r2SCAN+rVV10 predicts that Rb2As3 (Fmmm) has a −ΔE_rxn for O2 uptake of 5.96 eV per molecule and a first-step O2 uptake by mass of 4.5 %. r2SCAN predicts that CsSmZnTe3 (Cmcm) has a −ΔE_rxn for O2 uptake of 7.11 eV per molecule and a first-step O2 uptake by mass of 2.2 %.